Within r2SCAN meta-GGA, monoclinic Mg3S8Sc4 (No. 12) is found to have an elastic stiffness constant C11 of 171 GPa, an elastic stiffness constant C12 of 35.0 GPa, an elastic stiffness constant C13 of 36.8 GPa, an elastic stiffness constant C22 of 173 GPa, an elastic stiffness constant C23 of 36.4 GPa and an elastic stiffness constant C33 of 164 GPa.

Within r2SCAN+rVV10, Ba2Au2Bi (Immm) is found to have an elastic stiffness constant C44 of 12.1 GPa, an elastic stiffness constant C55 of 27.7 GPa and an elastic stiffness constant C66 of 19.7 GPa.

HgZn2S3 (Fdd2) was studied in r2SCAN meta-GGA, where its elastic stiffness constant C44 equals 38.2 GPa, its elastic stiffness constant C55 equals 38.4 GPa and its elastic stiffness constant C66 equals 16.3 GPa.

Within r2SCAN+U, monoclinic Mg2NiO6Sb (No. 11) is found to have an elastic stiffness constant C11 of 255 GPa, an elastic stiffness constant C12 of 90.1 GPa, an elastic stiffness constant C13 of 101 GPa, an elastic stiffness constant C22 of 299 GPa, an elastic stiffness constant C23 of 109 GPa and an elastic stiffness constant C33 of 343 GPa.

Within r2SCAN+U, ZnFeP2O7 (P-1) is found to have an elastic stiffness constant C24 of 5.1 GPa, an elastic stiffness constant C25 of 9.9 GPa, an elastic stiffness constant C26 of 5.3 GPa, an elastic stiffness constant C34 of 5.7 GPa, an elastic stiffness constant C35 of 13.9 GPa and an elastic stiffness constant C36 of -2.9 GPa.

Within r2SCAN meta-GGA, orthorhombic cesium osmiamate (CsOsO3N) (No. 62) is found to have an elastic stiffness constant C44 of 0.5 GPa, an elastic stiffness constant C55 of 8.0 GPa and an elastic stiffness constant C66 of 10.8 GPa.

tetragonal AsCaPt3 (No. 107) was studied in r2SCAN meta-GGA, where its elastic stiffness constant C11 equals 182 GPa, its elastic stiffness constant C12 equals 117 GPa, its elastic stiffness constant C13 equals 121 GPa, its elastic stiffness constant C33 equals 255 GPa, its elastic stiffness constant C44 equals 45.9 GPa and its elastic stiffness constant C66 equals 58.3 GPa.

Within r2SCAN meta-GGA, monoclinic Au2NbPd2 (No. 12) is found to have an elastic stiffness constant C44 of 106 GPa, an elastic stiffness constant C55 of 60.8 GPa, an elastic stiffness constant C66 of 98.6 GPa, an elastic stiffness constant C15 of 17.2 GPa, an elastic stiffness constant C25 of 1.2 GPa and an elastic stiffness constant C35 of -16.1 GPa.

Within r2SCAN meta-GGA, monoclinic GaLi5S4 (No. 11) is found to have an elastic stiffness constant C46 of -11.9 GPa.

orthorhombic C2ReU (No. 62) was studied in r2SCAN meta-GGA, where its elastic stiffness constant C11 equals 457 GPa, its elastic stiffness constant C12 equals 156 GPa, its elastic stiffness constant C13 equals 233 GPa, its elastic stiffness constant C22 equals 405 GPa, its elastic stiffness constant C23 equals 193 GPa and its elastic stiffness constant C33 equals 507 GPa.

Within r2SCAN+rVV10, rhombohedral As3La8PdTe4 (No. 166) is found to have an elastic stiffness constant C11 of 105 GPa, an elastic stiffness constant C12 of 36.7 GPa, an elastic stiffness constant C13 of 46.5 GPa, an elastic stiffness constant C33 of 89.5 GPa, an elastic stiffness constant C44 of 45.0 GPa and an elastic stiffness constant C14 of -16.8 GPa.

Within r2SCAN+U, FeInAlF6 (C2) is found to have an elastic stiffness constant C46 of 3.7 GPa.

hexagonal BiCuEu (No. 194) was studied in r2SCAN+rVV10, where its elastic stiffness constant C11 equals 119 GPa, its elastic stiffness constant C12 equals 42.8 GPa, its elastic stiffness constant C13 equals 30.3 GPa, its elastic stiffness constant C33 equals 54.9 GPa and its elastic stiffness constant C44 equals 35.4 GPa.

Fe3Co2Ir3 (Pmmm) was studied in r2SCAN meta-GGA, where its elastic stiffness constant C11 equals 383 GPa, its elastic stiffness constant C12 equals 94.4 GPa, its elastic stiffness constant C13 equals 214 GPa, its elastic stiffness constant C22 equals 381 GPa, its elastic stiffness constant C23 equals 235 GPa and its elastic stiffness constant C33 equals 260 GPa.

orthorhombic AuPtZn2 (No. 47) was studied in r2SCAN meta-GGA, where its elastic stiffness constant C11 equals 222 GPa, its elastic stiffness constant C12 equals 153 GPa, its elastic stiffness constant C13 equals 123 GPa, its elastic stiffness constant C22 equals 197 GPa, its elastic stiffness constant C23 equals 136 GPa and its elastic stiffness constant C33 equals 236 GPa.

Zr2FeGe (P21/m) was studied in r2SCAN meta-GGA, where its elastic stiffness constant C44 equals 97.9 GPa, its elastic stiffness constant C55 equals 57.0 GPa, its elastic stiffness constant C66 equals 90.8 GPa, its elastic stiffness constant C15 equals 11.8 GPa, its elastic stiffness constant C25 equals -18.3 GPa and its elastic stiffness constant C35 equals 9.9 GPa.

Within r2SCAN meta-GGA, monoclinic BiGdO4 (No. 15) is found to have an elastic stiffness constant C11 of 256 GPa, an elastic stiffness constant C12 of 68.8 GPa, an elastic stiffness constant C13 of 136 GPa, an elastic stiffness constant C22 of 205 GPa, an elastic stiffness constant C23 of 86.7 GPa and an elastic stiffness constant C33 of 208 GPa.

Within r2SCAN meta-GGA, monoclinic Ir2La4Mg3 (No. 10) is found to have an elastic stiffness constant C44 of 25.4 GPa, an elastic stiffness constant C55 of 25.2 GPa, an elastic stiffness constant C66 of 24.0 GPa, an elastic stiffness constant C15 of 1.7 GPa, an elastic stiffness constant C25 of 2.0 GPa and an elastic stiffness constant C35 of 2.0 GPa.

trigonal As5Cs3O9 (No. 157) was studied in r2SCAN meta-GGA, where its elastic stiffness constant C11 equals 28.3 GPa, its elastic stiffness constant C12 equals 10.3 GPa, its elastic stiffness constant C13 equals 10.9 GPa, its elastic stiffness constant C33 equals 28.0 GPa, its elastic stiffness constant C44 equals 9.0 GPa and its elastic stiffness constant C15 equals 1.2 GPa.

Within r2SCAN meta-GGA, tetragonal barium tetrafluorobromate (BaBr2F8) (No. 82) is found to have an elastic stiffness constant C11 of 33.4 GPa, an elastic stiffness constant C12 of 15.5 GPa, an elastic stiffness constant C13 of 16.8 GPa, an elastic stiffness constant C33 of 22.4 GPa, an elastic stiffness constant C44 of 8.2 GPa and an elastic stiffness constant C66 of 8.2 GPa.

monoclinic InO4Ru (No. 13) was studied in r2SCAN meta-GGA, where its elastic stiffness constant C11 equals 237 GPa, its elastic stiffness constant C12 equals 150 GPa, its elastic stiffness constant C13 equals 158 GPa, its elastic stiffness constant C22 equals 257 GPa, its elastic stiffness constant C23 equals 133 GPa and its elastic stiffness constant C33 equals 330 GPa.

Within r2SCAN meta-GGA, orthorhombic Au2InPtSr (No. 44) is found to have an elastic stiffness constant C44 of 17.2 GPa, an elastic stiffness constant C55 of 22.7 GPa and an elastic stiffness constant C66 of 21.5 GPa.

monoclinic Bi3Se2Te2 (No. 12) was studied in r2SCAN+rVV10, where its elastic stiffness constant C46 equals -0.4 GPa.

Within r2SCAN meta-GGA, triclinic lithium ditungstate (Li2W2O7) (No. 2) is found to have an elastic stiffness constant C44 of 32.9 GPa, an elastic stiffness constant C55 of 39.1 GPa, an elastic stiffness constant C66 of 26.1 GPa, an elastic stiffness constant C14 of -0.3 GPa, an elastic stiffness constant C15 of 6.8 GPa and an elastic stiffness constant C16 of -3.5 GPa.